Simulation summary

r2SCAN run on gamma′-V2O5 (Pnma) finished: elastic constant C11 = 27.2 GPa, elastic constant C12 = 26.5 GPa, elastic constant C13 = 12.2 GPa, elastic constant C22 = 186 GPa, elastic constant C23 = 20.4 GPa, elastic constant C33 = 28.3 GPa
r2SCAN run on Cu2VO3(PO4) (Cm) finished: elastic constant C11 = 56.4 GPa, elastic constant C12 = 30.0 GPa, elastic constant C13 = 53.1 GPa, elastic constant C22 = 213 GPa, elastic constant C23 = 92.9 GPa, elastic constant C33 = 168 GPa
r²SCAN+rVV10 run on As1 Br1 O1 (C2, #5) finished: elastic constant C11 = 26.9 GPa, elastic constant C12 = 4.2 GPa, elastic constant C13 = 9.8 GPa, elastic constant C22 = 44.2 GPa, elastic constant C23 = 3.8 GPa, elastic constant C33 = 32.0 GPa
r²SCAN+U+rVV10 run on Cr1 F6 In1 Sb1 (P1, #1) finished: elastic constant C45 = 6.5 GPa, elastic constant C46 = -0.3 GPa, elastic constant C56 = -0.9 GPa
r2SCAN run on Ca2 N5 Ta1 W1 (Cmc21, #36) finished: elastic constant C44 = 63.2 GPa, elastic constant C55 = 40.0 GPa, elastic constant C66 = 80.6 GPa
r2SCAN run on GeO2 (C2) finished: elastic constant C46 = 5.1 GPa
r²SCAN+U run on Ca2 Mn1 O6 Pt1 (C2/m, #12) finished: elastic constant C46 = -37.5 GPa
r²SCAN+U run on Ir1 Ni1 O6 Sr2 (P21/c, #14) finished: elastic constant C46 = -2.6 GPa